Simulation summary

crystal	symmetry	method	atomic volume [Å³/atom]
GeTaSe₄	P2/c	r2SCAN+rVV10	25.9